Calculated properties

WS3 (tungsten trisulfide) in Pbcn, at 1 GPa
functional: HSE06+D3(BJ)
theoretical Eg: 1.29 eV